aluminum titanate (space group Cmc2_1), +2% axial strain in the [010] direction by PET-MAD-S 1.6 (machine-learned potential) => energy relative to the unstrained structure 3.617 meV per atom, uniaxial stress σ (positive in tension) 5.584 GPa
In2 N5 Sc2 Y1 (space group R-3m), biaxially strained by +1.6% in the (0001) plane, cell otherwise fixed by PET-OMAD-S (machine-learned potential) => energy relative to the unstrained structure 8.443 meV per atom, average in-plane stress (tensile positive) 6.612 GPa
Cl1 N1 Zn2 (space group P3m1), +1% (0001) biaxial strain by DFT (LDA) => energy relative to the unstrained structure 2.141 meV per atom, average in-plane stress (tensile positive) 2.148 GPa
Al5 As3 P1 Sb1 (space group Imm2), +1.2% (001) biaxial strain by DFT-PBE => energy relative to the unstrained structure 2.153 meV per atom, average in-plane stress (tensile positive) 1.195 GPa
Al3 As1 P2 (space group P3m1), -0.75% axial strain in the [1-100] direction by GFN1-xTB (tight binding) => energy relative to the unstrained structure 0.354 meV per atom, uniaxial stress σ (positive in tension) -0.709 GPa
Al2 F9 Ga1 (space group P4/mmm), -0.5% axial strain in the [110] direction by SevenNet-l3i5 (machine-learned potential) => energy relative to the unstrained structure 0.143 meV per atom, uniaxial stress σ (positive in tension) -0.724 GPa
Hf1 Si4 Ti1 Zr2 (space group Pm), ε = +2% along [001], all other strain components zero by PET-OMat-S (machine-learned potential) => energy relative to the unstrained structure 6.021 meV per atom, uniaxial stress σ (positive in tension) 5.537 GPa
Ge1 N8 Si2 Sn3 (space group C2), +0.8% axial strain in the [010] direction by PET-OMAD-S (machine-learned potential) => energy relative to the unstrained structure 0.323 meV per atom, uniaxial stress σ (positive in tension) 1.008 GPa
ordered PbS0.5Se0.5 (space group Pmm2), -0.5% axial strain in the [010] direction by DFT-PBE => energy relative to the unstrained structure 0.279 meV per atom, uniaxial stress σ (positive in tension) -0.588 GPa
Li2 Nb1 O6 Ta1 (space group C2), biaxially strained by -4.5% in the (001) plane, cell otherwise fixed by MACE-MPA-0 (machine-learned potential) => energy relative to the unstrained structure 41.15 meV per atom, average in-plane stress (tensile positive) -12.73 GPa
cubic barium zirconate (space group Pm-3m), -1.2% axial strain in the [001] direction by DFT-PBEsol => energy relative to the unstrained structure 2.103 meV per atom, uniaxial stress σ (positive in tension) -3.671 GPa
Ag2 Mg1 Sc1 (space group Fm-3m), -3.6% (110) biaxial strain by PET-OMAD-S (machine-learned potential) => energy relative to the unstrained structure 24.40 meV per atom, average in-plane stress (tensile positive) -6.492 GPa